Calculated properties

formula  case  method  remark  Ga-69 isotropic HFCC [MHz]  gallium-69 principal hyperfine value of least magnitude [MHz]  intermediate-magnitude principal value of the ⁶⁹Ga hyperfine tensor [MHz]  ⁶⁹Ga hyperfine coupling Azz (largest-magnitude principal value) [MHz]
amorphous In-Ga-Zn-O (In:Ga:Zn = 1:3:2)  Ga atom (neighbours O at 1.84, 1.85 and 1.87 Å; nearest metal Ga at 2.59 Å; 1.94 Å from the defect) with the most spin in its sphere at an O vacancy holding one H (charge 0; as H on metal; the missing O was bonded to 2 Ga and 1 Zn; nearest metals Ga at 1.6 Å, Ga at 1.9 Å, Zn at 2.2 Å, Ga at 3.2 Å and Ga at 3.3 Å)  HSE06 on r²SCAN geometries  not checked against measurements; a learned potential made the glass; this method's Ga and In couplings were 30 to 70% too small in two measured radicals; the isotropic part lacks core polarization; this form is never the stable one in HSE06  2214  2136  2138  2367